First-principles data

| Crystal | Space group | System | Theory | Result |
|---|---|---|---|---|
| Sn3Ge2Si | I-4m2, tetragonal | (100)-oriented surface, slab thickness 6.5 Å, H-passivated | r2SCAN | centre-to-centre vertical distance between the film's highest and lowest atoms other than hydrogen 4.265 Å; minimum pair distance r_min (H atoms omitted) 2.588 Å |
| Sr2Pd3P3 | Immm, orthorhombic | - | r2SCAN | density of states within about 0.4 eV of the Fermi energy 0.342 states/eV per atom |